BaGeF in R-3m was studied in SevenNet-0 (machine-learned potential), where its enthalpy of formation equals -2.2 eV atom⁻¹.
Within AM05, LaPdGe2Si in I4mm is found to have an average volume per atom of 19 Å³ per atom.
Within GLLB-SC, BeMgSnSiP4 in I-4 is found to have a calculated bandgap of 1.9 eV.
Sr2LuSbO6 in C2/m was studied in AM05 (remark: doubtful), where its harmonic mean of the directional hole effective masses equals 1.458 m₀.
SbSO3F in P21/m was studied in GGA-PBEsol, where its calculated density equals 3.590 g/cc, its ⟨d_NN⟩ equals 1.688 angstrom, its b lattice parameter equals 6.810 angstrom, its cell parameter along the c axis equals 6.422 angstrom and its mean separation ⟨d⟩ between antimony and its 7 closest neighbors equals 2.396 angstrom.
CrRh2Sn in I4/mmm (+1% [110] uniaxial strain) was studied in HSE03, where its average volume per atom equals 15 Å³ per atom.
Within MS-B86bl, Ti2NbC2Si in P-6m2 is found to have an enthalpy of formation of -0.8 eV atom⁻¹.
Sr2ZnTe2F2 in P-4m2 was studied in GGA-PBEsol (remark: doubtful: two programs disagree under PBEsol), where its optical birefringence (extraordinary minus ordinary) equals -0.335.